Calculated properties

Q: What does r2SCAN+rVV10 give for the reaction SiH3CH3(g) → SiH2CH3* + H* (dissociative adsorption) at the two atoms of one dimer (bare Ge and bare Ge) on bare Si0.75Ge0.25(001)-2×1 surface, epitaxially strained to silicon (−1.0%) (2.36 nm² cell) (remark: one random arrangement of the alloy)?
A: The Si-Ge distance at the transition state (a bond that the reaction forms) is 2.73 Å, the H-Ge distance at the transition state (a bond that the reaction forms) is 1.63 Å, the Si-H distance at the transition state (a bond that the reaction breaks) is 1.85 Å and the lower bound on the transition state's imaginary frequency is 281 cm-1.

Q: What does r2SCAN+rVV10 give for the reaction SiH4(g) → SiH3* + H* (dissociative adsorption) at the two atoms of one dimer (bare Ge and bare Ge) on clean Si(001) 2×1 (2.36 nm² cell)?
A: The Si-Ge distance at the transition state (a bond that the reaction forms) is 2.74 Å, the H-Ge distance at the transition state (a bond that the reaction forms) is 1.66 Å, the Si-H distance at the transition state (a bond that the reaction breaks) is 1.78 Å and the lower bound on the transition state's imaginary frequency is 267 cm-1.

Q: What does r2SCAN+rVV10 give for the reaction SiHCl3 → SiHCl2* + Cl* on adsorbate-free Ge(100) with p(2×2) dimer buckling (1.28 nm² cell)?
A: The Si-Ge distance at the transition state (a bond that the reaction forms) is 3.04 Å, the Cl-Ge distance at the transition state (a bond that the reaction forms) is 2.67 Å, the Si-Cl distance at the transition state (a bond that the reaction breaks) is 2.13 Å, the lower bound on the transition state's imaginary frequency is 120 cm-1 and the zero-point correction to the transition-state energy (relative to the separated reactants) is 0.01 eV.

Q: What does r2SCAN+rVV10 give for the reaction SiH2Cl2(g) → SiH2Cl* + Cl* (dissociative adsorption; SiH2Cl goes to the Ge atom and Cl to the Sn atom) at the two atoms of one dimer (bare Ge and bare Sn) on otherwise H-covered Ge(001)-2×1 (2.56 nm² cell)?
A: The Si-Ge distance at the transition state (a bond that the reaction forms) is 2.61 Å, the Cl-Sn distance at the transition state (a bond that the reaction forms) is 2.58 Å, the Si-Cl distance at the transition state (a bond that the reaction breaks) is 2.39 Å and the lower bound on the transition state's imaginary frequency is 145 cm-1.